DFT results

- TaTiMg(110) surface in P4/nmm, slab thickness = 4.6 Å: PBEsol surface energy per unit area 1.8 J m-2
- IrSi(100) surface in P2<sub>1</sub>/c, slab thickness = 4.2 Å: r2SCAN+rVV10 (remark: doubtful: it includes the strain energy of another functional's geometry) surface energy per unit area 1.9 J m-2
- SnZnY<sub>2</sub>(010) surface in P2<sub>1</sub>/m, slab thickness = 8.4 Å: BEEF-vdW (remark: doubtful: it includes the strain energy of another functional's geometry) surface energy per unit area 1.1 J m-2
- Ba5Sr2Au2 in P-3m1, (11-20) surface, 8.9 Å film: r2SCAN+D3(BJ)-ATM+SOC (remark: doubtful: it includes the strain energy of another functional's geometry) surface energy per unit area 0.5 J m-2
- GaNi<sub>5</sub>Ir<sub>2</sub>(110) surface in Fmmm, slab thickness = 10.4 Å: SevenNet-l3i5 (machine-learned potential) surface energy per unit area 2.1 J m-2
- WCrB in Pnma, (100) surface, 8.8 Å film: LDA (remark: doubtful: it includes the strain energy of another functional's geometry) surface energy per unit area 3.9 J m-2
- InSrN(100) surface in P4/nmm, slab thickness = 9.6 Å: r2SCAN+D3(BJ)-ATM surface energy per unit area 1.0 J m-2
- Ni<sub>4</sub>Co<sub>3</sub>Fe<sub>2</sub>(001) surface in C2/m, slab thickness = 10.5 Å: r²SCAN surface energy per unit area 2.5 J m-2
- AlZnSrBa(11-20) surface in R3m, slab thickness = 8.9 Å: r²SCAN surface energy per unit area 0.6 J m-2
- ScPtPdIn in F-43m, (110) surface, 9.2 Å film: TM (remark: doubtful: it includes the strain energy of another functional's geometry) surface energy per unit area 1.5 J m-2
- LuTeH(11-20) surface in P-6m2, slab thickness = 3.9 Å: PBEsol surface energy per unit area 0.7 J m-2
- ZnTi<sub>5</sub>Sb<sub>2</sub>(101) surface in I4/mcm, slab thickness = 11.4 Å: PET-OMAD-S (machine-learned potential) surface energy per unit area 1.6 J m-2
- Cu<sub>2</sub>Ag<sub>2</sub>Co<sub>3</sub>(11-20) surface in R3m, slab thickness = 3.9 Å: MACE-MPA-0 (machine-learned potential) surface energy per unit area 1.4 J m-2
- In2HfSiO7 in Cm, (010) surface, 13.2 Å film: LDA (remark: doubtful: it includes the strain energy of another functional's geometry) surface energy per unit area 1.2 J m-2
- Ni<sub>2</sub>Ti<sub>3</sub>(110) surface in P4/mmm, slab thickness = 6.3 Å: PET-MAD-S 1.6 (machine-learned potential) surface energy per unit area 1.9 J m-2
- Sn<sub>2</sub>Ge<sub>3</sub>C(11-20) surface in P3m1, slab thickness = 7.9 Å: r²SCAN surface energy per unit area 0.8 J m-2